Calculated properties

According to r²SCAN+rVV10, the removal of one surface atom as GaCl3(g) on NH<sub>2</sub>/H-terminated GaN(10-10) (NH<sub>2</sub> on every top Ga, H on every top N) with 6.1 HCl nm⁻² adsorbed (surface area of 0.99 nm² per cell) (remark: not checked against measurements; an upper bound) has a removal energy (at the easiest site found, with any ligands taken from the surface) of 3.93 eV.

At the rev-vdW-DF2//r²SCAN+rVV10 level, the removal of one surface atom as InCl3(g) on bare InP(110) following chlorine adsorption, 10.9 × 10¹⁴ cm⁻² Cl added (surface area of 1.47 nm² per cell) (remark: not checked against measurements; a rebuilt layer, which a real surface needn't reach; an upper bound) shows a removal energy (at the easiest site found, with any ligands taken from the surface) of 2.07 eV.

According to r²SCAN+rVV10, the removal of one surface atom as GaF(g) on bare GaAs(110) following fluorine adsorption, 3.0 × 10¹⁴ cm⁻² F added (surface area of 1.35 nm² per cell) (remark: not checked against measurements; a rebuilt layer, which a real surface needn't reach; an upper bound) has a removal energy (at the easiest site found, with any ligands taken from the surface) of 2.70 eV.

At the HSE06//r²SCAN+rVV10 level, the removal of one surface atom as SiF(g) on H-passivated 4H-SiC(000-1), one H on each outermost C, after 2.0 HF per nm² have been taken up (surface area of 0.98 nm² per cell) (remark: not checked against measurements; a rebuilt layer, which a real surface needn't reach; an upper bound; on the hexagonally stacked one of this polytype's two terraces) shows a removal energy (at the easiest site found, with any ligands taken from the surface) of 8.86 eV.

At the r²SCAN+rVV10 level, the removal of one surface atom as TiCl4(g) on initially bare tetragonal SrTiO3(001), TiO2-ended, after replacing 5.0 O per nm² by 2 Cl each (1.21 nm² cell) (remark: not checked against measurements; a rebuilt layer, which a real surface needn't reach; an upper bound) shows a removal energy (at the easiest site found, with any ligands taken from the surface) of 3.40 eV.

At the HSE06//r²SCAN+rVV10 level, the removal of one surface atom as GeCl2(g) on mixed H/Cl-terminated Ge(100)-(2×1), made from the one-H-per-dimer-atom surface by replacing 1.6 H per nm² with Cl (surface area of 1.28 nm² per cell) (remark: not checked against measurements; an upper bound) shows a removal energy (at the easiest site found, with any ligands taken from the surface) of 4.31 eV.

At the RPBE//r²SCAN+rVV10 level, the removal of one surface atom as H2O(g) on initially clean anatase TiO<sub>2</sub>(001) after adsorption of 7.0 HBr/nm² (surface area of 1.28 nm² per cell) (remark: not checked against measurements; a rebuilt layer, which a real surface needn't reach; an upper bound; the starting surface has a lower form) shows a removal energy (at the easiest site found, with any ligands taken from the surface) of 0.44 eV.

According to HSE06//r²SCAN+rVV10, the removal of one surface atom as GeH2(g) on H-capped Si<sub>0.5</sub>Ge<sub>0.5</sub>(100)-(2×1) (one H per dimer atom) after uptake of 3.3 HCl per nm² (surface area of 1.23 nm² per cell) (remark: not checked against measurements; a rebuilt layer, which a real surface needn't reach; an upper bound; one random arrangement of the alloy) has a removal energy (at the easiest site found, with any ligands taken from the surface) of 2.67 eV.

At the rev-vdW-DF2//r²SCAN+rVV10 level, the removal of one surface atom as CH(g) on H-terminated diamond(100)-(2×1) with one H per dimer atom (surface area of 1.01 nm² per cell) (remark: not checked against measurements; an upper bound) shows a removal energy (at the easiest site found, with any ligands taken from the surface) of 10.79 eV.

According to RPBE//r²SCAN+rVV10, the removal of one surface atom as SiBr4(g) on initially bare Si(111), with adatoms and rest atoms (2×2), after adsorbing 15.6 Br per nm² (1.53 nm² cell) (remark: not checked against measurements; a rebuilt layer, which a real surface needn't reach; an upper bound) has a removal energy (at the easiest site found, with any ligands taken from the surface) of -0.64 eV.

At the rev-vdW-DF2//r²SCAN+rVV10 level, the removal of one surface atom as Ir(g) on N adsorbed on clean Ir(100), coverage 3.4 nm⁻² (surface area of 1.18 nm² per cell) (remark: not checked against measurements; a rebuilt layer, which a real surface needn't reach; an upper bound) shows a removal energy (at the easiest site found, with any ligands taken from the surface) of 8.06 eV.

At the RPBE//r²SCAN+rVV10 level, the removal of one surface atom as Ag(g) on O adsorbed on clean Ag(100), coverage 18.1 nm⁻² (surface area of 1.33 nm² per cell) (remark: not checked against measurements; a rebuilt layer, which a real surface needn't reach; an upper bound; the slab may be too thin) shows a removal energy (at the easiest site found, with any ligands taken from the surface) of 1.30 eV.